P21/c ZrO2 co-doped with 6.25% Ga on the cation sublattice and 3.12% F on the anion sublattice (stress-free, one quasi-random Zr30Ga2O62F2 cell) was studied in DFT-PBEsol (remark: not checked against measurements), where its shortest axis of the pseudocubic unit cell equals 5.126 Å, its middle pseudocubic lattice parameter equals 5.182 Å and its longest pseudocubic lattice parameter equals 5.314 Å.
HfO2 in the tetragonal P42/nmc structure with Mg replacing 3.12% of the cations, charge-balanced by vacancies on 1.56% of the O sites (clamped to the polar phase's (111) plane at 0% biaxial strain, in its own lowest orientation, one quasi-random Hf31MgO63 cell) was studied in DFT (LDA) (remark: not checked against measurements; the tetragonal cell is distorted, and is tetragonal only on average), where its shortest axis of the pseudocubic unit cell equals 5.001 Å, its middle pseudocubic lattice parameter equals 5.044 Å and its longest pseudocubic lattice parameter equals 5.095 Å.
Within r²SCAN+rVV10, Ge-alloyed polar Pca2₁ ZrO2 with Ge on 6.25% of cation sites (clamped to the polar phase's (001) plane at +3% biaxial strain, in its own lowest orientation, one quasi-random Zr30Ge2O64 cell) (remark: not checked against measurements) is found to have a shortest axis of the pseudocubic unit cell of 4.957 Å, a middle pseudocubic lattice parameter of 5.193 Å and a longest pseudocubic lattice parameter of 5.455 Å.
Within r²SCAN+rVV10, the tetragonal polymorph of Hf0.5Zr0.5O2 (P42/nmc) with cerium replacing 12.5% of the host cations (clamped to the polar phase's (111) plane at -2% biaxial strain, in its own lowest orientation, one quasi-random Hf14Zr14Ce4O64 cell) (remark: not checked against measurements; the tetragonal cell is distorted, and is tetragonal only on average) is found to have a shortest axis of the pseudocubic unit cell of 5.115 Å, a middle pseudocubic lattice parameter of 5.122 Å and a longest pseudocubic lattice parameter of 5.246 Å.
Ti-alloyed polar Pca2₁ ZrO2 with Ti on 6.25% of cation sites (clamped to the polar phase's (001) plane at 0% biaxial strain, in its own lowest orientation, one quasi-random Zr30Ti2O64 cell) was studied in DFT (LDA) (remark: not checked against measurements), where its shortest axis of the pseudocubic unit cell equals 4.995 Å, its middle pseudocubic lattice parameter equals 5.014 Å and its longest pseudocubic lattice parameter equals 5.201 Å.
Within r²SCAN+rVV10, Ti-alloyed polar Pca2₁ Hf0.5Zr0.5O2 with Ti on 6.25% of cation sites (clamped to the polar phase's (001) plane at +3% biaxial strain, in its own lowest orientation, one quasi-random Hf15Zr15Ti2O64 cell) (remark: not checked against measurements) is found to have a shortest axis of the pseudocubic unit cell of 4.947 Å, a middle pseudocubic lattice parameter of 5.169 Å and a longest pseudocubic lattice parameter of 5.400 Å.
(Al, F)-codoped Hf0.5Zr0.5O2 in the antipolar Pbca structure (12.5% cation and 6.25% anion substitution, respectively) (stress-free, one quasi-random Hf14Zr14Al4O60F4 cell) was studied in DFT (LDA) (remark: not checked against measurements), where its shortest axis of the pseudocubic unit cell equals 4.952 Å, its middle pseudocubic lattice parameter equals 4.998 Å and its longest pseudocubic lattice parameter equals 5.157 Å.
Within DFT-PBEsol, antipolar orthorhombic (Pbca) HfO2 with Ta on 6.25% of the cation sites and N on 3.12% of the anion sites (stress-free, one quasi-random Hf30Ta2O62N2 cell) (remark: not checked against measurements) is found to have a shortest axis of the pseudocubic unit cell of 4.984 Å, a middle pseudocubic lattice parameter of 5.044 Å and a longest pseudocubic lattice parameter of 5.210 Å.
Within r²SCAN+rVV10, tetragonal (P42/nmc) Hf0.5Zr0.5O2 with Ti on 6.25% of the cation sites (stress-free, one quasi-random Hf15Zr15Ti2O64 cell) (remark: not checked against measurements) is found to have a shortest axis of the pseudocubic unit cell of 5.056 Å, a middle pseudocubic lattice parameter of 5.057 Å and a longest pseudocubic lattice parameter of 5.200 Å.
m-phase Hf0.5Zr0.5O2 (P21/c) with a cerium content of 6.25% of all cations (clamped to the polar phase's (111) plane at 0% biaxial strain, in its own lowest orientation, one quasi-random Hf15Zr15Ce2O64 cell) was studied in DFT-PBEsol (remark: not checked against measurements; the monoclinic phase is strongly distorted), where its shortest axis of the pseudocubic unit cell equals 5.084 Å, its middle pseudocubic lattice parameter equals 5.194 Å and its longest pseudocubic lattice parameter equals 5.402 Å.
Within DFT (r2SCAN), the antipolar Pbca phase of ZrO2 with uncompensated oxygen vacancies at 4.69% of the oxygen sites (stress-free, Zr32O61 cell) (remark: not checked against measurements) is found to have a shortest axis of the pseudocubic unit cell of 5.048 Å, a middle pseudocubic lattice parameter of 5.070 Å and a longest pseudocubic lattice parameter of 5.270 Å.
Within DFT (LDA), monoclinic (P21/c) ZrO2 with Ga on 6.25% of the cation sites and compensating vacancies on 1.56% of the O sites (clamped to the polar phase's (001) plane at -1% biaxial strain, in its own lowest orientation, one quasi-random Zr30Ga2O63 cell) (remark: not checked against measurements) is found to have a shortest axis of the pseudocubic unit cell of 4.957 Å, a middle pseudocubic lattice parameter of 5.145 Å and a longest pseudocubic lattice parameter of 5.278 Å.
monoclinic ZrO2 (P21/c) with uncompensated O vacancies on 1.56% of O sites (stress-free, Zr32O63 cell) was studied in DFT (LDA) (remark: not checked against measurements), where its shortest axis of the pseudocubic unit cell equals 5.082 Å, its middle pseudocubic lattice parameter equals 5.187 Å and its longest pseudocubic lattice parameter equals 5.226 Å.
Within DFT (r2SCAN), ZrO2 in the tetragonal P42/nmc structure with Be replacing 3.12% of the cations, charge-balanced by vacancies on 1.56% of the O sites (stress-free, one quasi-random Zr31BeO63 cell) (remark: not checked against measurements) is found to have a shortest axis of the pseudocubic unit cell of 5.090 Å, a middle pseudocubic lattice parameter of 5.094 Å and a longest pseudocubic lattice parameter of 5.219 Å.
nitrogen-doped t-ZrO2 (P42/nmc), anion-site dopant fraction 3.12%, compensating oxygen-vacancy fraction 1.56% of O sites (clamped to the polar phase's (111) plane at +2% biaxial strain, in its own lowest orientation, Zr32O61N2 cell) was studied in DFT (r2SCAN) (remark: not checked against measurements; the tetragonal cell is distorted, and is tetragonal only on average), where its shortest axis of the pseudocubic unit cell equals 5.124 Å, its middle pseudocubic lattice parameter equals 5.152 Å and its longest pseudocubic lattice parameter equals 5.260 Å.
Within DFT-PBEsol, antipolar orthorhombic (Pbca) ZrO2 with La on 12.5% of the cation sites and compensating vacancies on 3.12% of the O sites, with the dopants filling adjacent cation planes in turn, normal to the polar phase's c axis (stress-free, Zr28La4O62 cell) (remark: not checked against measurements; the antipolar phase is strongly distorted) is found to have a shortest axis of the pseudocubic unit cell of 5.110 Å, a middle pseudocubic lattice parameter of 5.177 Å and a longest pseudocubic lattice parameter of 5.238 Å.
Within DFT (LDA), monoclinic P21/c HfO2 with 12.5% cation-site Al doping and 3.12% of O sites vacant for charge compensation (clamped to the polar phase's (001) plane at +2% biaxial strain, in its own lowest orientation, one quasi-random Hf28Al4O62 cell) (remark: not checked against measurements) is found to have a shortest axis of the pseudocubic unit cell of 4.991 Å, a middle pseudocubic lattice parameter of 5.035 Å and a longest pseudocubic lattice parameter of 5.286 Å.
Within r²SCAN+rVV10, monoclinic (P21/c) ZrO2 with Sr on 3.12% of the cation sites and compensating vacancies on 1.56% of the O sites (clamped to the polar phase's (001) plane at +2% biaxial strain, in its own lowest orientation, one quasi-random Zr31SrO63 cell) (remark: not checked against measurements) is found to have a shortest axis of the pseudocubic unit cell of 5.167 Å, a middle pseudocubic lattice parameter of 5.169 Å and a longest pseudocubic lattice parameter of 5.387 Å.
La,Sc-codoped t-Hf0.5Zr0.5O2 (P42/nmc) with 3.12% La and 3.12% Sc on the cation sublattice and 1.56% of O sites vacant for charge compensation (stress-free, one quasi-random Hf15Zr15LaScO63 cell) was studied in r²SCAN+rVV10 (remark: not checked against measurements; the tetragonal cell is distorted, and is tetragonal only on average), where its shortest axis of the pseudocubic unit cell equals 5.093 Å, its middle pseudocubic lattice parameter equals 5.096 Å and its longest pseudocubic lattice parameter equals 5.190 Å.
Hf0.5Zr0.5O2 in the tetragonal P42/nmc structure with Mg replacing 9.38% of the cations, charge-balanced by vacancies on 4.69% of the O sites (stress-free, one quasi-random Zr15Hf14Mg3O61 cell) was studied in DFT-PBEsol (remark: not checked against measurements), where its shortest axis of the pseudocubic unit cell equals 5.055 Å, its middle pseudocubic lattice parameter equals 5.056 Å and its longest pseudocubic lattice parameter equals 5.102 Å.
Hf0.5Zr0.5O2 in the monoclinic P21/c structure, cation sublattice 6.25% occupied by W and 3.12% vacant to compensate the dopant charge (stress-free, one quasi-random Zr15Hf14W2O64 cell) was studied in DFT-PBEsol (remark: not checked against measurements), where its shortest axis of the pseudocubic unit cell equals 5.107 Å, its middle pseudocubic lattice parameter equals 5.171 Å and its longest pseudocubic lattice parameter equals 5.282 Å.
antipolar orthorhombic (Pbca) ZrO2 with Ce on 12.5% of the cation sites, with the dopants filling adjacent cation planes in turn, normal to the polar phase's c axis (stress-free, Zr28Ce4O64 cell) was studied in DFT-PBEsol, where its shortest axis of the pseudocubic unit cell equals 5.082 Å, its middle pseudocubic lattice parameter equals 5.123 Å and its longest pseudocubic lattice parameter equals 5.278 Å.
monoclinic (P21/c) HfO2 with Si on 3.12% of the cation sites and uncompensated vacancies on 1.56% of the O sites (stress-free, one quasi-random Hf31SiO63 cell) was studied in DFT-PBEsol (remark: not checked against measurements), where its shortest axis of the pseudocubic unit cell equals 5.111 Å, its middle pseudocubic lattice parameter equals 5.157 Å and its longest pseudocubic lattice parameter equals 5.290 Å.
Within DFT (LDA), (Ta, N)-codoped ZrO2 in the antipolar Pbca structure (3.12% cation and 1.56% anion substitution, respectively) (stress-free, one quasi-random Zr31TaO63N cell) (remark: not checked against measurements) is found to have a shortest axis of the pseudocubic unit cell of 4.983 Å, a middle pseudocubic lattice parameter of 5.029 Å and a longest pseudocubic lattice parameter of 5.206 Å.
Within DFT (r2SCAN), antipolar orthorhombic (Pbca) HfO2 with Ga on 12.5% of the cation sites and Ta on 12.5% of the cation sites (stress-free, one quasi-random Hf24Ga4Ta4O64 cell) (remark: not checked against measurements) is found to have a shortest axis of the pseudocubic unit cell of 4.960 Å, a middle pseudocubic lattice parameter of 5.026 Å and a longest pseudocubic lattice parameter of 5.178 Å.
monoclinic P21/c ZrO2 with 12.5% cation-site Ga doping and 3.12% of O sites vacant for charge compensation (clamped to the polar phase's (001) plane at 0% biaxial strain, in its own lowest orientation, one quasi-random Zr28Ga4O62 cell) was studied in DFT (r2SCAN) (remark: not checked against measurements), where its shortest axis of the pseudocubic unit cell equals 5.054 Å, its middle pseudocubic lattice parameter equals 5.257 Å and its longest pseudocubic lattice parameter equals 5.283 Å.
Within DFT-PBEsol, antipolar orthorhombic (Pbca) ZrO2 doped with 9.38 cat.% Be, charge-compensated by oxygen vacancies on 4.69% of the O sites (stress-free, one quasi-random Zr29Be3O61 cell) (remark: not checked against measurements) is found to have a shortest axis of the pseudocubic unit cell of 5.054 Å, a middle pseudocubic lattice parameter of 5.077 Å and a longest pseudocubic lattice parameter of 5.207 Å.
Within hybrid DFT (HSE06), monoclinic (P21/c) Hf0.5Zr0.5O2 with Ba on 9.38% of the cation sites and compensating vacancies on 4.69% of the O sites (stress-free, one quasi-random Zr15Hf14Ba3O61 cell) (remark: not checked against measurements) is found to have a shortest axis of the pseudocubic unit cell of 5.184 Å, a middle pseudocubic lattice parameter of 5.257 Å and a longest pseudocubic lattice parameter of 5.346 Å.
Within DFT-PBEsol, P21/c-phase HfO2 with 3.12% of cation sites Y, 3.12% of cation sites Gd and 1.56% of O sites vacant to compensate charge (stress-free, one quasi-random Hf30YGdO63 cell) (remark: not checked against measurements) is found to have a shortest axis of the pseudocubic unit cell of 5.118 Å, a middle pseudocubic lattice parameter of 5.196 Å and a longest pseudocubic lattice parameter of 5.287 Å.
Within r²SCAN+rVV10, m-phase Hf0.5Zr0.5O2 (P21/c) with a titanium content of 3.12% of all cations (stress-free, one quasi-random Zr16Hf15TiO64 cell) (remark: not checked against measurements) is found to have a shortest axis of the pseudocubic unit cell of 5.100 Å, a middle pseudocubic lattice parameter of 5.199 Å and a longest pseudocubic lattice parameter of 5.270 Å.
Within DFT-PBEsol, Al,Ga-codoped t-ZrO2 (P42/nmc) with 6.25% Al and 6.25% Ga on the cation sublattice and 3.12% of O sites vacant for charge compensation (stress-free, one quasi-random Zr28Al2Ga2O62 cell) (remark: not checked against measurements; the tetragonal cell is distorted, and is tetragonal only on average) is found to have a shortest axis of the pseudocubic unit cell of 5.042 Å, a middle pseudocubic lattice parameter of 5.067 Å and a longest pseudocubic lattice parameter of 5.160 Å.
Within r²SCAN+rVV10, antipolar orthorhombic (Pbca) ZrO2 doped with 6.25 cat.% Dy, charge-compensated by oxygen vacancies on 1.56% of the O sites (stress-free, one quasi-random Zr30Dy2O63 cell) (remark: not checked against measurements) is found to have a shortest axis of the pseudocubic unit cell of 5.050 Å, a middle pseudocubic lattice parameter of 5.113 Å and a longest pseudocubic lattice parameter of 5.274 Å.